transition-state theory on r²SCAN+rVV10 run on TiN(111) with θ(O) = 1 at the next N sites and θ(H) = 1/3 on top of the O, reaction O-[C6H11]* + Ru(EtCp)2 → O-Ru(EtCp)* + [C6H11]EtCp (Ru(EtCp)2 = bis(ethylcyclopentadienyl)ruthenium) at a full inhibitor layer of 3-hexyne (bound by hexyne + H* → C6H11*; 3.1 per nm²), less one molecule per cell,, at a gas pressure of 10 Pa, in a 1.62 nm² simulation cell (remark: not checked against measurements; a surface atom is drawn up, over an unknown barrier; from a constrained structure, not a true saddle; other bonds change too; with estimated vibrations) finished: log10(A / s⁻¹) for the reaction from the adsorbed state at 250 °C = 13.5, log10(k/s⁻¹) from the adsorbed state at 250 °C = -38.5
transition-state theory on r²SCAN+rVV10 run on clean W(110), reaction [C5H14NSi]* + HfI4 → I* + [C5H14NSi]HfI3* at a full inhibitor layer of (dimethylamino)trimethylsilane (bound by SiMe3(NMe2) → SiC5H14N* + ½ H2; 2.0 per nm²), at a gas pressure of 10 Pa, in a 1.48 nm² simulation cell (remark: not checked against measurements; the top may be a constrained point on the way into the layer; with estimated vibrations) finished: log10(A / s⁻¹) for the reaction from the adsorbed state at 250 °C = 12.1, log10(k/s⁻¹) from the adsorbed state at 250 °C = 2.2
transition-state theory on r²SCAN+rVV10 run on clean Cu(110), reaction Ru(tmm)(CO)3 → Ru(CO)3* + tmm* (Ru(tmm)(CO)3 = tricarbonyl(trimethylenemethane)ruthenium) at a full inhibitor layer of aniline (bound by aniline → C6H6N* + ½ H2; 3.7 per nm²), at a gas pressure of 10 Pa, in a 1.08 nm² simulation cell (remark: not checked against measurements; a surface atom is drawn up, over an unknown barrier; from a constrained structure, not a true saddle; with estimated vibrations) finished: log10(A / s⁻¹) for the reaction from the adsorbed state at 250 °C = 12.5, log10(k/s⁻¹) from the adsorbed state at 250 °C = -30.4
transition-state theory on r²SCAN+rVV10 run on clean Ru(0001), reaction Hf(NMe2)4 → Hf(NMe2)3* + NMe2* (Hf(NMe2)4 = tetrakis(dimethylamido)hafnium) at a full inhibitor layer of 1-hexene (bound by BuCHCH2 → C6H11* + ½ H2; 4.4 per nm²), less one molecule per cell,, at a gas pressure of 10 Pa, in a 1.57 nm² simulation cell (remark: not checked against measurements; a structure isn't fully relaxed; from a constrained structure, not a true saddle; the inhibitors move aside, over an unknown barrier; with estimated vibrations) finished: log10(A / s⁻¹) for the reaction from the adsorbed state at 250 °C = 8.6, log10(k/s⁻¹) from the adsorbed state at 250 °C = -14.3